Calculated properties

Task: estimate the LAK on r²SCAN geometries result for InGaZnO4:Pb (R3m, 11.1% substitution on the In site, [Pb] = 1.4×10²¹ cm⁻³) (crystal with Ga and Zn in separate layers, periodic array of neutral dopants, at the undoped r2SCAN lattice, no spin-orbit coupling) (remark: not checked against measurements; its carriers are neither clearly free nor bound).
Answer: calculated ε̄_s(maj) − E_V of the in-gap Pb s level, majority spin 1.41 eV, calculated bottom of the majority-spin Pb s level in the gap above the valence band edge 1.31 eV, calculated top of the majority-spin-channel Pb s defect band in the gap, referenced to the VBM 1.47 eV, electron filling of the spin-majority Pb s-derived gap level 97 % and Pb site projection of the spin-majority Pb s-derived gap state 34 %